Simulation summary

We ran r2SCAN+U and HSE06 on RbVO(PO4) (space group P2_12_12_1) and found that its electronic dielectric constant is 2.57, its ionic part of the relative permittivity is 2.82, its real part of the refractive index is 1.60, its refractive index anisotropy (Δn) is 0.094, its below-bandgap Fresnel reflectance is 0.054 and its clamped-ion polarisability is 10.3 Å³ per formula unit.

We ran HSE06 on ScCr(BO3)2 (space group R-3) and found that its electronic dielectric constant is 3.70, its real part of the refractive index is 1.92, its refractive index anisotropy (Δn) is 0.093, its below-bandgap Fresnel reflectance is 0.100 and its clamped-ion polarisability is 10.6 Å³ per formula unit.

When GdCuOSe (space group P4/nmm) is calculated with r2SCAN and HSE06, the electronic dielectric constant is 6.59, the ionic part of the relative permittivity is 12.0, the real part of the refractive index is 2.57, the refractive index anisotropy (Δn) is 0.172, the below-bandgap Fresnel reflectance is 0.193 and the clamped-ion polarisability is 10.4 Å³ per formula unit.

We ran r2SCAN and HSE06 on Tb3FeGaS7 (space group P6_3) and found that its electronic dielectric constant is 6.53, its ionic part of the relative permittivity is 9.33, its real part of the refractive index is 2.55, its refractive index anisotropy (Δn) is 0.044, its below-bandgap Fresnel reflectance is 0.191 and its clamped-ion polarisability is 38.3 Å³ per formula unit.

When SrMn(PO4)2 (space group C2/m) is calculated with r2SCAN+U and HSE06, the electronic dielectric constant is 3.49, the ionic part of the relative permittivity is 9.16, the real part of the refractive index is 1.87, the refractive index anisotropy (Δn) is 0.123, the below-bandgap Fresnel reflectance is 0.092 and the clamped-ion polarisability is 15.9 Å³ per formula unit.

We ran HSE06 on Zn2SiO4 (space group I-42d) and found that its electronic dielectric constant is 3.05, its real part of the refractive index is 1.75, its refractive index anisotropy (Δn) is 0.020, its below-bandgap Fresnel reflectance is 0.074 and its clamped-ion polarisability is 7.67 Å³ per formula unit. Measurements on Zn2SiO4 (willemite, R-3) find a refractive index of 1.691 (at 589 nm) and a size of the birefringence of 0.03 (at 589 nm).

We ran r2SCAN+U and HSE06 on C-type Ce2O3 and found that its electronic dielectric constant is 3.88, its ionic part of the relative permittivity is 12.9, its real part of the refractive index is 1.97, its refractive index anisotropy (Δn) is 0.000, its below-bandgap Fresnel reflectance is 0.107 and its clamped-ion polarisability is 10.3 Å³ per formula unit. In the lab, Ce2O3 (P-3m1) shows a refractive index of 2.19.

We ran r2SCAN on SnSbO4 (space group Cmmm) and found that its electronic dielectric constant is 6.32, its ionic part of the relative permittivity is 20.1, its real part of the refractive index is 2.51, its refractive index anisotropy (Δn) is 0.424, its below-bandgap Fresnel reflectance is 0.186 and its clamped-ion polarisability is 11.7 Å³ per formula unit.

We ran r2SCAN and r2SCAN+rVV10 on Cd2TeSe (space group P-4m2) and found that its electronic dielectric constant is 7.11, its ionic part of the relative permittivity is 3.25, its real part of the refractive index is 2.67, its refractive index anisotropy (Δn) is 0.003, its below-bandgap Fresnel reflectance is 0.207 and its clamped-ion polarisability is 20.1 Å³ per formula unit.

We ran r2SCAN and HSE06 on BiCu2O2(AsO4) (space group Pnma) and found that its electronic dielectric constant is 4.38, its real part of the refractive index is 2.09, its refractive index anisotropy (Δn) is 0.116, its below-bandgap Fresnel reflectance is 0.125, its clamped-ion polarisability is 15.7 Å³ per formula unit and its ωLO,max is 905 cm-1.

When ZrSnO4 (space group C2/c) is calculated with HSE06, the electronic dielectric constant is 4.43, the real part of the refractive index is 2.10, the refractive index anisotropy (Δn) is 0.090, the below-bandgap Fresnel reflectance is 0.127 and the clamped-ion polarisability is 8.76 Å³ per formula unit.

We ran r2SCAN on Sc2AlF9 (space group P-3m1) and found that its electronic dielectric constant is 2.05, its ionic part of the relative permittivity is 4.32, its real part of the refractive index is 1.43, its refractive index anisotropy (Δn) is 0.001, its below-bandgap Fresnel reflectance is 0.031 and its clamped-ion polarisability is 10.8 Å³ per formula unit.

We ran r2SCAN on Bi6O8S (space group R-3) and found that its electronic dielectric constant is 6.22, its ionic part of the relative permittivity is 26.4, its real part of the refractive index is 2.49, its refractive index anisotropy (Δn) is 0.022, its below-bandgap Fresnel reflectance is 0.183 and its clamped-ion polarisability is 42.5 Å³ per formula unit.

When BiMgO3 (space group R3) is calculated with r2SCAN, the electronic dielectric constant is 5.08, the ionic part of the relative permittivity is 15.8, the real part of the refractive index is 2.25, the refractive index anisotropy (Δn) is 0.128, the below-bandgap Fresnel reflectance is 0.149 and the clamped-ion polarisability is 8.67 Å³ per formula unit.

We ran r2SCAN on wurtzite MgS (space group P63mc) and found that its electronic dielectric constant is 3.76, its ionic part of the relative permittivity is 2.57, its real part of the refractive index is 1.94, its refractive index anisotropy (Δn) is 0.022, its below-bandgap Fresnel reflectance is 0.102 and its clamped-ion polarisability is 5.19 Å³ per formula unit. Measurements on MgS (B1, Fm-3m) find a refractive index of 2.271 (at 589 nm). Measurements on MgS (rock-salt, Fm-3m) find an electronic permittivity of 5.11.

When HfO2 (space group Pbcn) is calculated with HSE06, the electronic dielectric constant is 4.12, the real part of the refractive index is 2.03, the refractive index anisotropy (Δn) is 0.065, the below-bandgap Fresnel reflectance is 0.116 and the clamped-ion polarisability is 4.48 Å³ per formula unit. Experimentally, HfO2 (phase not stated) has an electronic permittivity of 4 (from refractive index squared) and a refractive index of 1.95 (infrared).